When (100) cleavage through a layer of interstitial N in Mo (molybdenum) (space group No. 229) (N coverage 2.52 atoms nm⁻² or 1 per 4 primitive 1×1 cells, no net cell charge, cleavage through a 1.58 Å interlayer gap) is calculated with r2SCAN+rVV10 on r2SCAN geometries (remark: not checked against measurements; r2SCAN probably overstates the clean faces' magnetism), the change in work of separation per N solute atom vs. the undoped crystal, without surface relaxation is -2.06 eV, the peak cohesive stress in unrelaxed cleavage, approximated by the stress at r2SCAN's peak-stress opening is 41.2 GPa and the peak traction change Δσ_max/σ_max,0 relative to the pure crystal (estimated at the r²SCAN peak opening) is -7.6 %.